Simulation summary

Crystal	Symmetry	Case	Theory	Remark	Result
thermal ALD of CoAl on Al/Co-terminated CoAl(110) from CoCp2, then Al(CH3)2Cl, then H2	-	doses: 10 Pa for 2 s then 100 Pa for 10 s then 100 Pa for 10 s, with 5 s purges	a mean-field microkinetic model on RPBE//rev-vdW-DF2 (worse than guessing on published processes)	this model missed its lab check; the model has no sink for the precursor's carbon, so any that stays limits growth; no growth of CoAl, with solid C favoured; that may be false, as this functional puts deposition too far uphill; not yet steady	net Al growth per cycle (200 °C) 0.00 atoms/nm²; net Co growth per cycle (200 °C) 0.00 atoms/nm²; net Al growth per cycle (300 °C) 0.019 atoms/nm²; net Co growth per cycle (300 °C) 0.0069 atoms/nm²; net Al growth per cycle (400 °C) 0.020 atoms/nm²; net Co growth per cycle (400 °C) 0.014 atoms/nm²
gaseous RuI4⁻	-	sextet, anion of: ruthenium tetraiodide	ωB97X-D3(BJ)	a ground state's spin is unsure	zero-point energy 0.064 eV; lowest harmonic wavenumber 40 cm-1; highest harmonic wavenumber 217 cm-1
bare Cu(111)	-	reaction AlMe2(OiPr) → C5H12AlO* + H* (by C-H scission; AlMe2(OiPr) = isopropoxodimethylaluminium), 0.88 nm² cell	RPBE//r²SCAN+rVV10	not checked against measurements	reaction energy (from the separated reactants to the adsorbed products) 0.74 eV
Ni(CH₂CHCH)* → Ni* + CH₂CHCH* on the Si-terminated (111) surface of NiSi₂	-	-	RPBE//rev-vdW-DF2	the saddle is mainly another motion than the bond's breaking	activation barrier from the adsorbed reactant 0.76 eV
electron-induced gas-phase heterolysis of SnO(OH)₂ to SnO(OH)⁺ and OH⁻ with rearrangement of the cation	-	-	PBE0-D3(BJ)//ωB97X-D3(BJ)	not checked against measurements	thermochemical threshold energy at 0 K 10.00 eV
Zr-substituted wurtzite GaN (cation-site fraction 18.8%) with compensating cation vacancies (cation-site fraction 6.25%)	-	stress-free, Ga₃₆Zr₉N₄₈ SQS supercell, one configuration	LDA	not checked against measurements	longitudinal sound speed along c at open circuit 7.07 km/s
a-MoO₃ surface (4.1 OH nm⁻²) representing the native oxide of molybdenum	-	MoO2Cl2 adsorbed on a full inhibitor layer of aniline (bound by aniline + OH* → C6H6N* + H2O; 2.7 per nm²), less one molecule per cell,, surface cell area 1.46 nm²	transition-state theory on r²SCAN+rVV10	not checked against measurements; a structure isn't fully relaxed; one patch of a glass that a learned potential made; with estimated vibrations	Arrhenius activation energy of molecular desorption (400 °C) 1.09 eV; log10 of the prefactor of molecular desorption in s⁻¹ (400 °C) 17.3; log10 of the rate constant of molecular desorption in s⁻¹ (250 °C) 6.7; log10 of the rate constant of molecular desorption in s⁻¹ (400 °C) 9.1; log10 of the rate constant of molecular desorption in s⁻¹ (550 °C) 10.6
InGaZnO₄ (amorphous, 6.9 surface OH per nm²)	-	surface O atom (bonded to 2 Ga and Zn, and to In of the adsorbate; 0.5 Å below the adsorbate-free surface's top heavy atom) beside the adsorbed product of the step O-H* + In(acac)3 → O-In(acac)2* + Hacac, surface coverage 0.86 nm⁻²	HSE06 ΔSCF on r²SCAN+rVV10 geometries	its lab check passed, but had no case like this; one small patch, and a learned potential made the glass; the surface is metastable, as it has a lower form; the product may have lower forms	core-level O 1s binding energy (from the vacuum level of the adsorbate-free surface, calibrated to one measured line) 535.43 eV; core-level O 1s binding-energy shift (relative to the substrate's own line) 0.89 eV
product complex (PC) for the ligand exchange AlF₃(g) + AlH(CH₃)₂(g) → AlHF₂(g) + Al(CH₃)₂F(g)	-	multiplicity: singlet	ωB97X-D3(BJ)	-	Al-F distance (bond that the reaction breaks) 1.80 Å; Al-F Mayer bond order (bond that the reaction breaks) 0.63; Al-H distance (bond that the reaction breaks) 3.87 Å; Al-H Mayer bond order (bond that the reaction breaks) 0.00; Al-H distance (bond that the reaction forms) 1.56 Å; Al-H Mayer bond order (bond that the reaction forms) 0.97
Σ27 (552)[1-10] symmetric tilt grain boundary in fcc Al	-	-	PBEsol	not checked against measurements	work of separation 1.70 J/m²
the Σ21 (111) twist grain boundary in diamond-cubic C	-	-	HSE06	not checked against measurements	grain boundary energy 3.480 J/m²
monoclinic gallium oxide	-	Cr_Ga defect, charge +1, spin 1, on the Ga site with 6 O at a mean 2.00 Å, about Cs symmetry, nucleus: Cr with 6 O at 1.85 to 2.02 Å, part of the defect and with the most spin	r²SCAN on HSE06 geometries	-	net spin on the atom (in its Voronoi cell) 2.017 electrons
Si(111) surface with every top-layer atom capped by a single Cl	-	recoil ejection of SiCl from the surface, kick 25° from the outward normal at a random open azimuth to the group SiCl as a whole, which has 3 Si-Si bonds to the surface and whose Si lies 2.06 Å below the highest atom, 1.15 nm² cell at 0 K	r²SCAN molecular dynamics	not checked against measurements	outward kinetic energy left to the SiCl once it has escaped (estimated after a recoil of 9.819 eV) 0.36 eV
amorphous SiO₂ network	-	one Ar atom, most stable site in a single supercell, center 3.28 Å from the nearest unperturbed host atom, shortest guest–host distance d(Ar–O) = 3.30 Å	r²SCAN+rVV10	not checked against measurements; a learned potential made the glass	solution energy (from the free gas, negative if bound) -0.29 eV; zero-point correction to the solution energy 0.01 eV
CH₃NCH adsorbate on Ni-terminated δ-Ni₂Si(100) (lattice axes b < a < c)	-	-	optB88-vdW//rev-vdW-DF2	the same calculation in rev-vdW-DF2 missed its lab check	formation energy (against CH4(g), NH3(g) and H2(g)) 1.83 eV
Rh₂Si(100) surface	Pnma, No. 62	outer planes as cut: Si/Rh/Rh/Rh at depths of 0.0/0.3/1.1/1.3 Å, axes: 5.5 × 3.9 × 7.4 Å	RPBE//rev-vdW-DF2	not checked against measurements	work function 4.56 eV